B2GP-PLYP-D3(BJ)//ωB97X-D3(BJ) run on gaseous MoO2, name: molybdenum dioxide (remark: this method's mean absolute error is over its lab check's limit) finished: adiabatic electron affinity EA_ad = 1.87 eV
ωB97M-V//ωB97X-D3(BJ) run on gaseous Cr(C2H4)(CO)5, name: pentacarbonyl(ethylene)chromium (remark: not checked against measurements) finished: adiabatic electron affinity (AEA) with the anion as a loose complex of fragments = 0.86 eV, VDE (anion optimizes to a loose complex of fragments) = 2.27 eV